First-principles data

When CuAl3As2Te2 (P-4m2) is calculated with HSE06 with spin-orbit coupling where it matters, at 300 K, the electron density-of-states effective mass (HSE06) is 0.96 m_0.